Simulation summary

cubic AuIn₂ (Fm3̄m)
functional: PBE+D3(BJ)
electronic density of states near the Fermi level (within about 0.2 eV): 0.348 states/eV per atom
mean carrier speed at the Fermi energy: 11.41 10⁵ m/s

orthorhombic MoGeSi (Pmn2₁), neutral Ge vacancy defect (VGe) (10-fold site), 24-atom cell
functional: PBE
electronic density of states near the Fermi level (within about 0.4 eV): 0.396 states/eV per atom

hexagonal ordered Hf₀.₇₅Zr₀.₂₅NbN₂ (P6̄m2)
functional: PBEsol
volume: 10.9 Å^3/atom

cubic Nb₆PbSi (Pm3̄)
functional: PBE
remark: doubtful: the average over energy may be far from the value at the Fermi level itself, and can even change the other way
electronic density of states near the Fermi level (within about 0.4 eV): 0.987 states/eV per atom

InN, Hg on the In site (HgIn), 1 in 18
functional: revPBE+D3(BJ)
remark: doubtful: it includes the strain energy of another functional's geometry
substitution energy E_sub: 3.37 eV

yavapaiite-type BaGeP2O8 (C2/m), Cl substituting for O (4-fold site), 1 in 24
functional: PBE+D3
remark: doubtful: it includes the strain energy of another functional's geometry
substitution energy E_sub: 4.09 eV

rhombohedral InBP₂ (R3m), (112̄0)-oriented surface, 7.4 Å film
functional: RPBE
electron affinity χ: 4.27 eV

trigonal GaBPAs (P3m1), neutral antisite P on the B sublattice (PB), 36-atom cell, from the pure elements
functional: PET-OMat-S (machine-learned potential)
formation energy E_f: 0.75 eV

monoclinic ordered MgSe₀.₇₅Te₀.₂₅ (Cm)
functional: PBEsol
shortest nearest-neighbor distance: 2.555 angstrom

cubic Na₂CdSi (F4̄3m), (110)-oriented surface, 12.3 Å film
functional: r2SCAN
remark: doubtful
workfunction: 1.99 eV

rhombohedral ordered Ge₀.₄Si₀.₆ (R3m), neutral Si vacancy defect (VSi) (site 5 of 6), 40-atom cell
functional: GFN1-xTB (tight binding)
calculated ε(lowest unoccupied) − ε(highest occupied): 0.000 eV

cubic WSBr (F4̄3m)
functional: PBE
arithmetic mean of the Voigt and Reuss shear moduli: 35.47 GPa
aggregate Young's modulus Y (VRH): 88.37 GPa
second-order elastic constant C11: 94.05 GPa
second-order elastic constant C12: 39.81 GPa
second-order elastic constant C44: 42.45 GPa